Computed values

Within rev-vdW-DF2//r2SCAN+rVV10, the etch step (*Ge)2(*SiH)Ge(OH) + H2O(g) + H2O(g) → (*Ge)2Ge(OH)2 + *SiH2 + H2O(g) (H2O breaking the Ge-Si dimer bond, with a second H2O as the proton's relay) on Si0.5Ge0.5(100)-(2×1), with one H on each dimer atom (1.22 nm² cell) (remark: r2SCAN+rVV10 missed its lab check on barriers; a higher saddle may lie on the way; a lower path may exist; one random arrangement of the alloy; the saddle covers only part of the step) is found to have an energy barrier from the adsorbed state of 1.35 eV, a transition-state energy relative to the separated reactants of 0.53 eV and a backward barrier from the adsorbed product state of 1.05 eV.
Within r²SCAN, O vacancy with added S near the amorphous HfO2/amorphous InGaZn4O7 interface (at a depth of 0.6 Å in amorphous InGaZn4O7 from interface 1) (remark: one site in one model; a nearby site is lower; a lower state of another sort isn't counted; includes a wider rearrangement of the stack; a lower structure may be missing; not checked against measurements) is found to have a binding energy with respect to atomic S (positive = exothermic binding), q = +2 → +2 of 3.13 eV, an Eb(S) at EF = EV of a-InGaZn4O7 (vs. free S atom, Eb > 0 means bound) of 3.13 eV, an energy gain on capture of a free S atom (positive if bound), Fermi level at the centre of the a-InGaZn4O7 gap of 3.13 eV and an Eb(S) at EF = EC of a-InGaZn4O7 (vs. free S atom, Eb > 0 means bound) of 3.73 eV.
Within HSE06 on r2SCAN geometries, an O atom (bonded to 2 In, 1 Ga and 1 Zn; to 1 In, 1 Ga and 1 Zn without the defect; 2.61 Å from the defect) at an O vacancy holding two H (charge 0; as two H on metals; the missing O was bonded to 3 In and 1 Zn; nearest metals Zn at 2.1 Å, In at 2.2 Å, In at 2.3 Å, In at 2.5 Å and Zn at 3.1 Å) in amorphous indium gallium zinc oxide with an atomic ratio of In:Ga:Zn = 4:2:3 (remark: such values missed their lab check; a learned potential made the glass) is found to have an oxygen-17 quadrupolar coupling C_Q of 2.27 MHz.
Within r2SCAN-D4/SMD//B3LYP-D4, the aqueous cleavage of the Ti-N bond of Ti(OH)3-NHTi(OH)3 (a cluster model of the oxidised surface of a nitride of Ti) by water (helped by NH3) (1 M etchant, +3 explicit H2O, hydrolytic cleavage) (remark: this method missed its lab check; includes the metal's uptake of water; the metal may hold too few waters; forms with a further bridge, which can be much lower, were left out) is found to have a ΔGRC relative to isolated reactants (T = 25 °C) of -44.8 kJ mol⁻¹, a ΔG‡ (Ti–N cleavage, 25 °C, vs. separated reactants) of -22.8 kJ mol⁻¹ and a free energy of the product complex with respect to the isolated reactants at 25 °C of -106.9 kJ mol⁻¹.
Ru(C2H5)Cp(CO)2 adsorbed on Ru(0001) precovered with 10.1 H per nm² (lateral cell area: 1.59 nm²) was studied in r2SCAN+rVV10//rev-vdW-DF2 (remark: the same calculation in rev-vdW-DF2 missed its lab check on clean surfaces; the search may have missed a lower arrangement of the layer), where its adsorption energy E_ads (negative = bound) equals -2.92 eV and its adsorption energy penalty vs. the clean surface (positive = weaker binding) equals 0.40 eV.
(111) cleavage with Ag replacing Al atoms at the fracture plane in Al in Fm-3m, #225 (Ag coverage 3.63 atoms nm⁻² or 1 per 4 primitive 1×1 cells, no net cell charge, cleavage through a 2.30 Å interlayer gap) was studied in r²SCAN (remark: not checked against measurements), where its rigid ΔW_sep per Ag atom (doped minus pure crystal) equals -0.32 eV, its critical cleavage stress σc for rigid separation equals 12.2 GPa and its relative change in peak traction with respect to the pure crystal equals -10.0 %.
Within BEEF-vdW on rescaled rev-vdW-DF2 geometries, Pt_Si in CsCl-type RuSi(110) (Ru/Si termination, site depth 2.1 Å) (remark: the same calculation in rev-vdW-DF2 missed its lab check on pure metals) is found to have an E_sub (Pt replacing Si, solid Pt and Si as references) of 2.32 eV and a segregation energy ΔE_seg referenced to a like site 4.2 Å beneath the surface (negative values favour this site) of -0.24 eV.
aqueous Si–C hydrolysis by H2O in SiC or SiCO modeled as a Si(OH)3-CH(SiH3)2 cluster (alternative direct route with no adduct rather than the lowest route found, in neat water with 3 additional explicit waters) was studied in PBE0-D3(BJ)/SMD//B3LYP-D4 (remark: this method missed its lab check), where its Gibbs free energy barrier at 25 °C (largest rise from the reactants or any preceding minimum) equals 146.3 kJ mol⁻¹.
An O atom (bonded to 1 In, 1 Ga and 1 Zn; 2.74 Å from the defect) at an O vacancy holding one H (charge +1; as H on metal; the missing O was bonded to 1 In, 1 Ga and 1 Zn; nearest metals Ga at 2.0 Å, Zn at 2.0 Å, In at 2.5 Å, Zn at 3.2 Å and In at 3.4 Å) in amorphous InGaZnO4 was studied in r²SCAN (remark: such values missed their lab check; a learned potential made the glass), where its oxygen-17 quadrupolar coupling C_Q equals 5.33 MHz and its EFG tensor asymmetry equals 0.61.
A vacancy of O in α-quartz SiO2 in P3221 (charge -1, spin 1/2, about C1 symmetry, nucleus: O with 2 Si at 1.60 to 1.70 Å, 3.8 Å from the atom with the most spin) was studied in r2SCAN on HSE06 geometries (remark: a lower, rearranged state exists; in a test radical the isotropic part was over 25% off the all-electron value), where its ¹⁷O isotropic hyperfine coupling constant equals -69.4 MHz and its oxygen-17 anisotropic hyperfine constant b, defined by A∥ = a + 2b equals -12.6 MHz.
Within ωB97M-V/SMD//B3LYP-D4, the aqueous cleavage of the Si-O bond of SiF3-OPO(OH)2 (a cluster model of phosphosilicate glass) by HF2⁻ (3 further explicit waters, etchant at 1 mol/L, associative path) (remark: this method missed its lab check) is found to have a ΔGRC relative to isolated reactants (T = 25 °C) of -15.4 kJ mol⁻¹, a G_rel of the Si–O bond-forming, H-transfer transition state TS1 (25 °C, zero at separated reactants) of -13.8 kJ mol⁻¹, a ΔG of the first intermediate (adduct) vs. separated reactants at 25 °C of -39.8 kJ mol⁻¹, a TS2 free energy vs. free reactants (2 H transfers, 25 °C) of -31.9 kJ mol⁻¹, a Gibbs free energy change from the separated reactants to the second intermediate, an adduct, at 25 °C of -41.7 kJ mol⁻¹ and a Gibbs free energy of the third transition state (Si–F bond formation with 3 H transfers) relative to the separated reactants at 25 °C of -30.6 kJ mol⁻¹.
Within r2SCAN ΔSCF on r2SCAN+rVV10 geometries, an O atom (bonded to H and C; donating an H bond to N) of intact adsorbed HCOOH on AlN(10-10) (clean surface) (adsorbate coverage of 1.08 per nm²) (remark: not checked against measurements; at best metastable, as a reacted form is lower) is found to have a XPS chemical shift of O 1s vs. O bonded to H and C in the free HCOOH molecule of -3.98 eV, an initial-state part of the O 1s shift (relative to O bonded to H and C in gaseous HCOOH) of -1.99 eV and a final-state (screening) part of the O 1s shift (relative to O bonded to H and C in gaseous HCOOH) of -1.99 eV.
the P42/nmc tetragonal modification of Hf0.5Zr0.5O2 (-1% biaxial strain relative to the polar phase's (001) plane, lowest-energy orientation for this phase, one Hf16Zr16O64 SQS cell) was studied in PBEsol (remark: the same calculation in r2SCAN+rVV10 missed its lab check), where its mean strain-clamped static permittivity, electronic plus ionic equals 54.8, its zero-frequency out-of-plane permittivity, strain-clamped, with in-plane fourfold axis equals 78.0, its lowest eigenvalue of the clamped static dielectric tensor equals 18.7, its middle eigenvalue of the static dielectric tensor at fixed strain equals 67.6 and its largest principal static dielectric constant at fixed strain equals 78.0.
Within CCSD(T)//ωB97X-D3(BJ), gas-phase negative ion formation via e⁻ + GaHCl2 → GaHCl + Cl⁻ (remark: not checked against measurements) is found to have a reaction threshold energy from thermochemistry at 0 K of 0.83 eV.
Within r2SCAN+rVV10, AlN (wurtzite), Sr content 8.33% and Sn content 8.33% of cation sites (0 GPa, Al40Sr4Sn4N48 quasirandom supercell, single configuration, one polar domain) is found to have a clamped-ion piezoelectric stress constant e33 of -0.45 C/m², a piezoelectric tensor component e33, internal-displacement contribution of 1.77 C/m² and a clamped-ion component C33 of the elastic tensor of 420 GPa.
Within r²SCAN, Rh on C's site in C in Fd-3m (in its lowest form at each charge) is found to have a charge-state transition level (+/0) referenced to the VBM of 2.46 eV, a pressure coefficient of the energy separation from the VBM up to the (+1/0) level of 3 meV/GPa and a d[EC − ε(+1/0)]/dP of 2 meV/GPa.